tetragonal tungsten bronze NaBa₂Nb₅O₁₅ (P4bm) by DFT-r2SCAN => formation energy -3.0 eV atom⁻¹